Computed values

Crystal	Symmetry	Case	Theory	Remark	Formation energy [eV]
Y3C2I	P-3m1	neutral I vacancy, 24-atom cell, from the pure elements	PET-OMat-S (machine-learned potential)	-	2.61
W3S4Se2	Cm	neutral W-on-Se antisite (site 2 of 2), 27-atom cell, from the pure elements	rev-vdW-DF2	-	5.68
HfS2 (hafnium(IV) sulfide)	#186	neutral H interstitial, 24-atom host supercell, Hf-rich regime	PET-OMat-S (machine-learned potential)	doubtful: it includes the strain energy of another functional's geometry	0.73
CaMgHf2P4 (calcium magnesium hafnium phosphide)	#123	neutral interstitial Ca, 32-atom supercell, elemental reference states	DFT-PBEsol	doubtful: it includes the strain energy of another functional's geometry	0.55
willemite-II trisilicon tetranitride	-	neutral H interstitial, 28-atom supercell, elemental reference states	DFT-PBE	doubtful: it includes the strain energy of another functional's geometry	3.47
ordered TaWGe1.5Si2.5	#6	neutral missing Ta atom (next to 3 Ge and 7 Si), 24-atom supercell, elemental reference states	DFT-r2SCAN	-	3.60
ordered Mo0.75W0.25S2	#44	neutral missing S atom (site 2 of 4), 24-atom supercell, elemental reference states	r²SCAN+rVV10	doubtful: it includes the strain energy of another functional's geometry	3.35
Cd3Hg3Se5Te	#156	neutral interstitial Se, 36-atom supercell, elemental reference states	DFT-PBEsol	-	1.11
SrTiO3 (strontium titanium trioxide)	#38	neutral missing Ti atom, 30-atom supercell, elemental reference states	DFT-PBEsol	-	15.44
Au3Ag3Sn2	P-6m2	neutral Ag-on-Sn antisite (site 2 of 2), 24-atom cell, from the pure elements	DFT-PBEsol	doubtful	0.05
ordered NiZnSb0.5As0.5	#99	neutral Sb-on-As antisite, 24-atom supercell, elemental reference states	MACE-MPA-0 (machine-learned potential)	-	-0.11
Ta3GeSi5	#5	neutral missing Ta atom (10-fold site), 27-atom supercell, elemental reference states	PET-OMat-S (machine-learned potential)	-	3.25
Ti-Nb-Ru compound TiNbRu2	#225	neutral missing Nb atom, 32-atom supercell, elemental reference states	DFT-r2SCAN	doubtful: it includes the strain energy of another functional's geometry	0.74
hexagonal hafnium diboride	-	neutral missing Hf atom, 24-atom host supercell, Hf-rich regime	DFT-PBE	doubtful: it includes the strain energy of another functional's geometry	5.29
TlPbI3	Cmcm	neutral I vacancy (site 2 of 2), 30-atom cell, from the pure elements	LAK	doubtful: it includes the strain energy of another functional's geometry	2.48
Si2CGe	#8	neutral Si-on-C antisite, 32-atom supercell, +2% in-plane biaxial strain, (10-10)-oriented in the ordered crystal's frame, pure-element reservoirs	optB88-vdW	doubtful: it includes the strain energy of another functional's geometry	-1.12